[PBEsol with the dimer method] ballistically displaced Cd in GaN subjected to −2% strain: activation energy E_a for return to the lattice site = 0.441 eV